DFT results

r2SCAN+rVV10 gives Fr2CuMnS4 (Fddd) a cell volume per atom of 29.2 A^3/atom.
DFT-r2SCAN gives Ca3GeS4 (Pmm2, No. 25) a germanium electric field gradient (V_zz) of 6.01 ×10²¹ V/m², a Ge quadrupolar asymmetry parameter η_Q of 0.27, a magnitude of the Ge quadrupole coupling constant of 28.5 MHz and a highest-frequency Ge NQR line of 4.72 MHz.
r2SCAN+rVV10 gives Cs3Tm3PuS8 (R-3m) a heat of formation of -2.11 eV atom⁻¹.
DFT-r2SCAN gives Ti3IrGa2 (C2/c, No. 15) an imaginary part of the interband dielectric function at 0.5 eV of 60, an imaginary part of the interband dielectric function at 0.75 eV of 46, an imaginary part of the interband dielectric function at 1 eV of 41, an imaginary part of the interband dielectric function at 1.25 eV of 36, an imaginary part of the interband dielectric function at 1.5 eV of 28 and an imaginary part of the interband dielectric function at 2 eV of 25.
DFT-r2SCAN gives langasite-type La3Ga5ZrO14 a magnitude of the Zr quadrupole coupling constant of 25.8 MHz and a highest-frequency Zr NQR line of 7.74 MHz.
DFT-r2SCAN predicts that CoNi15Zn4 (P4/mmm, No. 123) has a local magnetic moment on Co of 2.16 μB.
r2SCAN+U gives Mg6CrO8 (Fm-3m, No. 225) a cell volume per atom of 9.8 A^3/atom.
DFT-r2SCAN gives NbAu (P4/mmm, No. 123) a calculated band gap with SOC of 0.00 eV.
DFT-r2SCAN gives Au2Zn2Al (Pmmn, No. 59) (remark: metallic, and in good metals electrons carry most of the heat) a B/G ratio of 6.42, a v_l of 3.48 km s⁻¹, a transverse sound velocity of 1.25 km s⁻¹, a v_m of 1.42 km s⁻¹, a Debye temperature T_D of 164 K and a theoretical minimum κ_L of 0.50 W/mK.
DFT-r2SCAN predicts that Mg2Ga2Al3 (C2/m) has an imaginary part of the interband dielectric function at 0.5 eV of 44, an imaginary part of the interband dielectric function at 0.75 eV of 45, an imaginary part of the interband dielectric function at 1 eV of 45, an imaginary part of the interband dielectric function at 1.25 eV of 70, an imaginary part of the interband dielectric function at 1.5 eV of 67 and an imaginary part of the interband dielectric function at 2 eV of 45.
r2SCAN+U predicts that β-manganese(II) tetraborate has an effective mass of electrons of 45.00 m_0.
r2SCAN+rVV10 predicts that LiHgBi (F-43m) has a N(E_F) with SOC of 0.10 per eV per atom.
DFT-r2SCAN gives SrLa2Mg (P4mm, No. 99) a cell volume per atom of 38.3 A^3/atom.
DFT-r2SCAN gives Ta2Ir2Au (P4/mbm, No. 127) an unscreened Drude plasma frequency ħω_p of 4.44 eV, a lowest principal unscreened plasma frequency of 4.21 eV, a lowest-energy plasmon of 15.32 eV, a solar absorptivity of the opaque material of 45 %, a visible transmittance T_vis at a film thickness of 10 nm of 22 % and a spectral extent of optical hyperbolicity of 0.00 eV.
DFT-r2SCAN gives Pd7AuGa2 (I4/mmm, No. 139) an average interband dielectric loss factor ε″ over the 800–2500 nm band of 30.
DFT-r2SCAN predicts that Hf3ZrAs2P2 (P3m1, No. 156) has a N(E_F) with SOC of 0.24 per eV per atom.